{"compound": "melt-quenched amorphous indium germanium tin oxide (Ge/(In+Ge+Sn) = 0.13, Sn/(In+Ge+Sn) = 0.13)", "method": "r2SCAN+rVV10", "remark": "a learned potential made the glass", "density ρ [g cm⁻³]": 6.621, "modulus of elasticity [GPa]": 111, "average cation CN": 5.59, "average bond length d_avg [Å]": 2.109, "energy of formation [eV/atom]": -1.78}